First-principles data

Co₃HfNiSi₄Zr (space group P2) by DFT-PBEsol → atomic volume 13 Å^3/atom